Simulation summary

Rb2SiH5F (space group I4mm, no. 107) by LDA (remark: doubtful: it includes the strain energy of another functional's geometry) -> heat of formation -0.8 eV atom⁻¹
hexagonal Ga2S3 (space group P61) by rSCAN (remark: doubtful: it includes the strain energy of another functional's geometry) -> heat of formation -0.8 eV atom⁻¹; vs expt.: Ga2S3 (Cc): formation enthalpy -516.3 kJ/mol (298 K)
GeSSe (space group P21/c) by LDA (remark: doubtful: it includes the strain energy of another functional's geometry) -> heat of formation -0.2 eV atom⁻¹
TlCNS (space group Pbcm, no. 57) by PET-MAD-S 1.6 (machine-learned potential) -> heat of formation -0.1 eV atom⁻¹; vs expt.: formation enthalpy 6.8 kcal/mol (single crystal, 298 K)
WMoVSe6 (space group Cm, no. 8), atomically thin sheet, 1 layer by HSE06+D3(BJ) (remark: doubtful: it includes the strain energy of another functional's geometry) -> heat of formation -0.6 eV atom⁻¹
ordered Hf0.5Ti0.5Se1.25Te0.75 (space group Pm, no. 6) by rVV10 -> heat of formation -1.0 eV atom⁻¹
Ru3Rh3Co (space group R3m, no. 160) by PBEsol -> heat of formation 0.1 eV atom⁻¹
ordered K0.5Li0.5CuBr2 (space group I222, no. 23) by HSE06 -> heat of formation -1.2 eV atom⁻¹
LaTi2Zn9 (space group R-3m, no. 166) by PET-OMat-S (machine-learned potential) -> heat of formation -0.2 eV atom⁻¹
ordered Sr1.5Ca0.5Au3Ag (space group F222, no. 22) by r2SCAN -> heat of formation -0.7 eV atom⁻¹
Sr2InSn (space group Fm-3m, no. 225) by r2SCAN -> heat of formation -0.6 eV atom⁻¹
zinc selenogallate (ZnGa2Se4) (space group Fd-3m, no. 227) by MACE-MPA-0+D3(BJ) (machine-learned potential) -> heat of formation -0.5 eV atom⁻¹
PtCu4Ni2 (space group P-1, no. 2) by PET-OMat-S (machine-learned potential) -> heat of formation 0.0 eV atom⁻¹
Ti9InGa2N3 (space group P-3m1) by SevenNet-0 (machine-learned potential) -> heat of formation -1.0 eV atom⁻¹
ZnCuCr4Se8 (space group F-43m, no. 216) by PET-OMat-S (machine-learned potential) -> heat of formation -0.5 eV atom⁻¹
CaMgP (space group I4/mmm) by LDA -> heat of formation -0.9 eV atom⁻¹
MgPt2Zn2Ga2 (space group R-3m, no. 166) by HSE06 (remark: doubtful: it includes the strain energy of another functional's geometry) -> heat of formation -0.6 eV atom⁻¹
YScS3 (space group Cmcm) by PBEsol -> heat of formation -2.1 eV atom⁻¹
La6As2SbBiP2 (space group C2/m, no. 12) by r2SCAN -> heat of formation -1.6 eV atom⁻¹
Y3PBi2 (space group P-3m1, no. 164) by PET-OMAD-S (machine-learned potential) -> heat of formation -1.2 eV atom⁻¹
Co7Cu (space group R-3m) by r2SCAN+rVV10 (remark: doubtful: it includes the strain energy of another functional's geometry) -> heat of formation 0.0 eV atom⁻¹
PbMn2Br6 (space group C2/m, no. 12), atomically thin sheet, 1 layer by r2SCAN+rVV10 (remark: doubtful: it includes the strain energy of another functional's geometry) -> heat of formation -1.3 eV atom⁻¹
NiTi (space group I4/mmm, no. 139) by r2SCAN -> heat of formation -0.4 eV atom⁻¹; vs expt.: NiTi (B2, Pm-3m): formation enthalpy -67 kJ/mol, or -0.347 eV/atom
Nb2MoVS8 (space group P-6m2, no. 187) by r2SCAN (remark: doubtful: it includes the strain energy of another functional's geometry) -> heat of formation -1.1 eV atom⁻¹